Computed values

| crystal | space group | functional | result |
|---|---|---|---|
| Zr3NiIrCuAl3 | P-6, No. 174 | r2SCAN meta-GGA | mean atoms-in-molecules (AIM) basin volume for Zr 14.2 Å³; mean atoms-in-molecules (AIM) basin volume for Ni 24.7 Å³; mean atoms-in-molecules (AIM) basin volume for Ir 29.2 Å³; mean atoms-in-molecules (AIM) basin volume for Cu 21.0 Å³; mean atoms-in-molecules (AIM) basin volume for Al 10.6 Å³ |
| PdCuAl2 | Fm-3m, No. 225 | r2SCAN meta-GGA | mean atoms-in-molecules (AIM) basin volume for Pd 24.1 Å³; mean atoms-in-molecules (AIM) basin volume for Cu 15.9 Å³; mean atoms-in-molecules (AIM) basin volume for Al 7.1 Å³ |
| Ti3Zn4 | P63/m | r2SCAN meta-GGA | mean atoms-in-molecules (AIM) basin volume for Ti 12.9 Å³; mean atoms-in-molecules (AIM) basin volume for Zn 17.3 Å³ |
| Hf2ZrPt9 | P4/mmm | r2SCAN meta-GGA | mean atoms-in-molecules (AIM) basin volume for Hf 11.4 Å³; mean atoms-in-molecules (AIM) basin volume for Zr 11.4 Å³; mean atoms-in-molecules (AIM) basin volume for Pt 17.7 Å³ |
| Y2CuSn2 | C2/m, No. 12 | r2SCAN meta-GGA | mean atoms-in-molecules (AIM) basin volume for Y 17.8 Å³; mean atoms-in-molecules (AIM) basin volume for Cu 19.0 Å³; mean atoms-in-molecules (AIM) basin volume for Sn 32.2 Å³ |
| Sc12Co6Sb | Im-3, No. 204 | r2SCAN meta-GGA | mean atoms-in-molecules (AIM) basin volume for Sc 13.8 Å³; mean atoms-in-molecules (AIM) basin volume for Co 24.0 Å³; mean atoms-in-molecules (AIM) basin volume for Sb 41.3 Å³ |
| KUSe2Cl | P21/m, No. 11 | r2SCAN+rVV10 | mean atoms-in-molecules (AIM) basin volume for K 21.5 Å³; mean atoms-in-molecules (AIM) basin volume for U 20.7 Å³; mean atoms-in-molecules (AIM) basin volume for Se 37.7 Å³; mean atoms-in-molecules (AIM) basin volume for Cl 36.6 Å³ |
| ZrCuAg | P-6m2, No. 187 | r2SCAN meta-GGA | mean atoms-in-molecules (AIM) basin volume for Zr 15.2 Å³; mean atoms-in-molecules (AIM) basin volume for Cu 16.0 Å³; mean atoms-in-molecules (AIM) basin volume for Ag 19.5 Å³ |
| KMn2InBr6 | C2/c, No. 15 | r2SCAN+U+rVV10 | mean atoms-in-molecules (AIM) basin volume for K 21.4 Å³; mean atoms-in-molecules (AIM) basin volume for Mn 15.4 Å³; mean atoms-in-molecules (AIM) basin volume for In 29.7 Å³; mean atoms-in-molecules (AIM) basin volume for Br 40.8 Å³ |
| alpha-P4S4 | - | r2SCAN+rVV10 | mean atoms-in-molecules (AIM) basin volume for P 20.1 Å³; mean atoms-in-molecules (AIM) basin volume for S 26.2 Å³ |
| Mg2Pd3 | C2/m | r2SCAN meta-GGA | mean atoms-in-molecules (AIM) basin volume for Mg 5.4 Å³; mean atoms-in-molecules (AIM) basin volume for Pd 22.1 Å³ |
| Ba4Au3Ge20 | Pm-3n | r2SCAN meta-GGA | mean atoms-in-molecules (AIM) basin volume for Ba 27.9 Å³; mean atoms-in-molecules (AIM) basin volume for Au 27.7 Å³; mean atoms-in-molecules (AIM) basin volume for Ge 22.1 Å³ |